DFT results

amorphous Si3N4 surface terminated with 4.3 NH2 and 4.3 NH groups per nm², band of the rock of CH3 bonded to Si (mixed with the antisymmetric Si-N stretch of N bonded to three Si; skeletal bend at Si bonded to three C and N; the 2nd highest in wavenumber of 4 such; one mode per cell) at the reacting site after the step N-H* + SiMe3(NMe2) → N-SiMe3* + HNMe2, cell covering 1.2 square nanometres
functional: r2SCAN+rVV10
remark: not checked against measurements; one small patch, and a learned potential made the glass; the product may have lower forms
infrared intensity (per cell, field normal to the surface): 0.8 km/mol

hydroxylated (101) face of α-cristobalite SiO2 with 4.9 OH nm⁻² present as single silanols, band of the antisymmetric C-H stretch of CH3 bonded to N (the higher in wavenumber of 2 such; one mode per cell) at the reacting site after the step O-HfCl3* + MeNH2 → O-HfCl2(NHMe)* + HCl (earlier: HfCl4 binds at O-H and loses Cl as HCl), cell covering 1.6 square nanometres
functional: rev-vdW-DF2
remark: not checked against measurements; the product may have lower forms
infrared intensity (per cell, field normal to the surface): 6.7 km/mol

bare Mo(110), band of the bend of NH bonded to C and two Mo (the 2nd highest in wavenumber of 3 such; one mode per cell) at the reacting site after the step aniline → NHPh* + H* (aniline dissociates at a bond to H), 1.1 nm² cell
functional: rev-vdW-DF2
remark: not checked against measurements; the product may have lower forms
infrared intensity (per cell, field normal to the surface): 7.6 km/mol

clean Si(001)-(2×1) surface, band of the rock of SiH3 bonded to Ge (2 modes per cell) at the reacting site after the step SiH4(g) → SiH3* + H* (at neighbouring atoms of two dimers in one row (bare Si and bare Ge)), cell covering 2.4 square nanometres
functional: DFT-PBEsol
remark: not checked against measurements; the product may have lower forms
infrared intensity (per cell, field normal to the surface): 0.4 km/mol